First-principles data

Pd3AuSb8 in No. 148, (0001) facet, 3.8-Å-thick slab by mBEEF => average DOS within approximately ±0.2 eV of the Fermi level 0.359 states/eV per atom